rev-vdW-DF2 predicts that a sheet of GeSc2Se4 (-0.75% biaxial strain in its plane) (remark: doubtful: the gap is so narrow that the bands may be crossed or inverted) has a calculated Eg^dir of 0.717 eV. HSEsol gives Sn4SiGe3 (space group P3m1) (+3% biaxial strain in the (0001) plane, other dimensions held) a calculated band-gap energy of 0.00 eV.